LAK on r²SCAN geometries predicts that an O atom (bonded to 4 In; to 3 In without the defect; 3.84 Å from the defect) at interstitial H (charge -1; as a hydroxyl; nearest metals Zn at 2.3 Å, In at 2.4 Å, In at 2.5 Å, In at 3.0 Å and In at 3.2 Å) in amorphous In-Ga-Zn-O (In:Ga:Zn = 3:1:1) (remark: such values missed their lab check; a learned potential made the glass; it may ionize in a larger cell; metals trap two of the electrons, and in HSE06 such forms are almost never as stable as charge +1) has a C_Q (e²qQ/h) of ¹⁷O of 2.91 MHz.
r²SCAN gives an O atom (bonded to 2 In and 1 Ga; 3.73 Å from the defect) at an O vacancy holding two H (charge 0; as two H on metals; the missing O was bonded to 3 Ga; nearest metals Ga at 1.6 Å, Ga at 2.1 Å, Ga at 2.4 Å, In at 3.3 Å and Ga at 3.4 Å) in amorphous InGaO_x (In/Ga = 1/1) (remark: such values missed their lab check; a learned potential made the glass; includes a lasting rearrangement of the glass) a C_Q (e²qQ/h) of ¹⁷O of 4.73 MHz and a quadrupole asymmetry parameter η of 0.61.